Calculated properties

| crystal | space group | method | elastic shear modulus [GPa] | Young modulus [GPa] |
|---|---|---|---|---|
| Sc3As | Cmcm | r2SCAN | 49 | 122 |
| C2In2Mo2Ti | P6_3/mmc | r2SCAN | 86 | 220 |
| As16Ga15Tl | I-43m | r2SCAN | 45 | 112 |
| CuOTi3 | Cmcm | r2SCAN | 94 | 239 |